Crystal, Space group, Case, Functional, Remark, Result, lab value
Ca3SnPb2Te6 (calcium tin lead telluride), C2/m, -, r2SCANh+SOC, -, mean atomic volume 33.2 Å^3/atom, -
CdZn3SeTe3, Amm2, +1% biaxial strain in the (010) plane, Stillinger-Weber (force field), -, mean atomic volume 28.6 Å^3/atom, -
Mg-Sr-Cu compound MgSrCu2, P6_3/mmc, -, PET-OMAD-S (machine-learned potential), -, mean atomic volume 22.3 Å^3/atom, -
Ta3N2 (tantalum nitride), R-3c, -, r2SCAN, -, intrinsic resistivity at 300 K 46.9 μΩ-cm, -
CaAgAsO4, I-4, -, PBEsol, -, Debye temperature from elastic constants 163.5 K, -
AgIn2AsSe2, I-4m2, -, PBEsol, -, lowest zone-centre optic mode frequency (negative when imaginary) 30.59 cm-1; mean phonon thermal conductivity κph at a temperature of 300 K 1.933 W/m-K; phonon thermal conductivity perpendicular to the c-axis at 300 K 2.260 W/m-K; directionally averaged lattice thermal conductivity at 300 K without isotope scattering 1.939 W/m-K, -
LiAg4F5 (lithium silver fluoride), I4/m, -, PBEsol, doubtful: the gap is so narrow that the bands may be inverted, me* 0.80 mₑ, -
Ru-Ni-Cu compound RuNi2Cu, P-6m2, "+1% biaxial strain parallel to (11-20), zero out-of-plane strain", PBEsol, -, computed VBM–CBM gap 0.00 eV, -
ordered PdGe0.5Si0.5, Pmc2_1, -, PBEsol, -, formation energy -0.56 eV per atom, -
CaMoO4 (calcium molybdenum oxide), P2/c, -, PBEsol, doubtful: it relaxed to a cell whose proportions differ from the given one's by over 8%, lowest zone-centre optic mode frequency (negative when imaginary) 64.35 cm-1; average electronic part of the relative permittivity 4.263; direction-averaged n(0) 2.065, CaMoO4 (I41/a): refractive index = 1.97
Ti3CuN2 (titanium copper nitride), P6_3/mmc, -, PBEsol, -, incompressibility 194 GPa, -
TiW2Mo2C5 (titanium tungsten molybdenum carbide), P3m1, -, LDA, doubtful: it includes the strain energy of another functional's geometry, formation energy -0.22 eV per atom, -
CdZn4Se3Te2, Imm2, -, r2SCAN, -, formation energy -0.69 eV per atom, -
WH (tungsten hydride), P6_3/mmc, "-4.5% biaxial strain parallel to (0001), zero out-of-plane strain", HSE06, without LO-TO splitting, highest-frequency Γ mode without LO–TO splitting 1232 cm-1, -
Cr-W-Cu compound CrWCu8, P2/m, -, PBEsol, -, mean density of states in a window of roughly ±0.4 eV centred on EF 0.545 states/eV per atom; shear modulus (VRH average) 51.22 GPa; Young's modulus (Voigt–Reuss–Hill average) 140.9 GPa; frequency of the highest optical mode at Γ in the computed cell 281.2 cm-1; νH 0.375; vL (polycrystal) 4.967 km/s, -
TmBi2O4Br, P4/mmm, "(001) biaxial strain, ε = -0.75%", PBEsol, -, mean density of states in a window of roughly ±0.2 eV centred on EF 0.778 states/eV per atom; spin polarization near EF -100 %; maximum local spin moment 1.796 μ_B; E_strained − E_unstrained 1.451 meV per atom; average of the two in-plane principal stresses (tension taken as positive) -1.790 GPa, -
Li7Zn, Fm-3m, -, PET-OMAD-S (machine-learned potential), -, mean atomic volume 17.6 Å^3/atom, -
Ni6Cu2C (nickel copper carbide), Fm-3m, -, r2SCAN, -, formation energy 0.04 eV per atom, -
Zr2SnS2Se4, P3m1, uniaxially strained by +1.2% along [11-20], TASK, -, "computed direct gap Eg,dir 1.514 eV", -
ZrSn3S7Se, P3m1, -, rVV10, -, incompressibility 37 GPa, -
ordered Ga0.625Al0.375As, Amm2, -, HSE06, -, computed VBM–CBM gap 1.81 eV, -
BaSBr, Immm, -, r2SCAN, without LO-TO splitting, highest-frequency Γ mode without LO–TO splitting 485 cm-1, -
Au4SnGe3As4, P1, -, B1WC, doubtful: it includes the strain energy of another functional's geometry, excess enthalpy over a mechanical mixture of C2 AuSnAs and C2 AuGeAs 7.537 meV per atom, -
CsRbLa2O4 (cesium rubidium lanthanum oxide), P-6m2, -, PBEsol, -, "computed direct gap Eg,dir 3.100 eV", -
AlIn3N2PAs, P1, "-3% uniaxial strain along [001], other dimensions held", r2SCAN+D3(BJ)-ATM, -, "computed direct gap Eg,dir 0.782 eV", -
Cu3BiSe4 (copper bismuth selenide), C2/m, -, HISS, -, mean density of states in a window of roughly ±0.2 eV centred on EF 0.296 states/eV per atom, -
Hf3Si4C7, R3m, -, PBEsol, without LO-TO splitting, highest-frequency Γ mode without LO–TO splitting 848 cm-1, -
CoBiS (cobalt bismuth sulfide), Pmn2_1, -, HSE06, -, mean atomic volume 18.1 Å^3/atom, -
Y2LaInO (yttrium lanthanum indium oxide), P4/mmm, -, PBEsol, -, formation energy -1.48 eV per atom, -
Si2TeS3, C2, -, LDA, -, me* 0.50 mₑ, -
Re3Si4 (rhenium silicide), I4/mmm, under 8 GPa pressure, PET-MAD-S 1.6 (machine-learned potential), -, lowest zone-centre optic mode frequency (negative when imaginary) 87.90 cm-1, -
ZnSnSb2, I-42d, -0.75% biaxial strain in the (110) plane, r2SCAN, -, lowest zone-centre optic mode frequency (negative when imaginary) 47.84 cm-1, -